First-principles data

1. Ca<sub>4</sub>Cu<sub>3</sub>TiO<sub>9</sub> in #46: r2SCAN+U bulk modulus 114 GPa
2. CdTlAs in R-3m: r²SCAN bulk modulus 25 GPa
3. Au<sub>2</sub>HgAs<sub>2</sub> in #63: r2SCAN+rVV10 bulk modulus 63 GPa
4. HfCoNi<sub>4</sub> in #216: r²SCAN bulk modulus 202 GPa
5. CrBe3 in Pm-3m: r²SCAN bulk modulus 167 GPa
6. MgSiO3 in Pnma: r²SCAN bulk modulus 167 GPa [expt.: bulk modulus 254 GPa (perovskite, K' fixed at 4, high-pressure X-ray diffraction)]
7. MoRe<sub>4</sub>C<sub>3</sub> in #187: r²SCAN bulk modulus 410 GPa
8. VMn<sub>3</sub>C in #123: r²SCAN bulk modulus 125 GPa
9. Fe<sub>2</sub>Rh<sub>3</sub>Si in #10: r²SCAN bulk modulus 226 GPa
10. YZr<sub>3</sub>O<sub>3</sub>N<sub>3</sub> in #199: r²SCAN bulk modulus 198 GPa
11. CrMn3Al2B4 in Pmm2: PBEsol bulk modulus 239 GPa
12. AsSe<sub>2</sub> in #5: r2SCAN+rVV10 bulk modulus 19 GPa